| Crystal | System | Theory | Remark | Result |
|---|---|---|---|---|
| low-density non-crystalline InGaZnO4 (mass density 5.53 g/cm³) | In atom (bonded to 6 O at 2.07 to 2.49 Å), defect-free, quenched sample 2 | DFT-r2SCAN | such values missed their lab check, which had only other elements; a learned potential made the glass | C_Q (e²qQ/h) of ¹¹⁵In -201 MHz; electric-field-gradient (EFG) asymmetry η 0.77 |
| Ti(NH2)F3 + H → Ti(NH2)F2 + HF reaction with all species adsorbed on N/Ti-terminated TiN(100) | - | rev-vdW-DF2 | freeing the products takes more than this barrier; a reactant or product has no intact minimum | d(Ti–F) at the transition state for the bond being cleaved 4.37 Å; d(F–H) at the transition state for the incipient bond 0.99 Å; TS imaginary mode frequency with a frozen slab (absolute value) 45 1/cm; net atomic Bader charges summed over the adsorbate in the transition state -0.33 e; zero-point vibrational energy correction to the forward reaction barrier 0.06 eV |
| polar orthorhombic HfO2 (space group 29) with cation-site Sc at 6.25% and compensating O vacancies on 1.56% of the O sublattice | (111) film at -1% biaxial strain, one quasi-random Hf30Sc2O63 cell, single domain, axis 1 the long one and 3 along the polarization as counted from fluorite | DFT-PBEsol | not checked against measurements | substrate-clamped piezoelectric constant d33,f in the out-of-plane direction -1.77 pm/V |
| clean (110) surface of molybdenum | etch step CHF3(g) → CHF2 (on 3 Mo) + F (on 3 Mo) (CHF3 breaking its C-F bond), 1.12 nm² cell | r²SCAN+rVV10 | - | TS Bader partial charge on the reacting Mo atom 0.14 e; TS Bader partial charge on the reacting C atom 1.54 e; TS Bader partial charge on the reacting F atom -0.70 e |
| gaseous GeF4(SMe2)⁻ | doublet, in loosely held pieces, anion of: (dimethyl sulfide)tetrafluorogermanium | ωB97X-D3(BJ) | - | Hirshfeld charge q(Ge) 0.36 e; lowest net atomic charge on F from Hirshfeld population analysis -0.34 e; most positive Hirshfeld charge on a single F atom -0.30 e; Hirshfeld spin density on Ge 0.62; lowest Hirshfeld atomic spin density among the F atoms 0.04; maximum Hirshfeld atomic spin population for F 0.15 |
| wurtzite Al0.75Sc0.25N in which Hf replaces 4.17% of the cations and C replaces 4.17% of the anions | stress-free, one quasi-random Al34Sc12Hf2C2N46 cell | DFT-PBEsol | the same calculation in r2SCAN+rVV10 missed its lab check | ε_∞,⊥ 5.44; optical dielectric constant along the c-axis 5.88 |
| Zn-doped tetragonal (P42/nmc) Hf0.5Zr0.5O2 with Zn on 3.12% of cation sites and compensating vacancies on 1.56% of O sites | clamped to the polar phase's (001) plane at -2% biaxial strain, in its own lowest orientation, one quasi-random Zr16Hf15ZnO63 cell | r²SCAN+rVV10 | - | theoretical density 8.191 g/cm^3; effective polar vibrational mode frequency 197 1/cm |
| a shorted capacitor of polar (Pca21) Hf0.5Zr0.5O2 (001) between Ti-ended TiN(111) electrodes | 8 cation planes thick, ordered alloy, rock-salt TiN strained to fit the film, abrupt single-domain model, polarization counted from cubic fluorite, polarized from bottom to top, with one O vacancy in the outermost layer at the top interface, one per 79 Å², neutral cell | PBEsol on r²SCAN+rVV10 geometries | not checked against measurements; the film became distorted at an interface | E_f(vacancy) (vs. O2 at 0 K, uncorrected) 5.22 eV |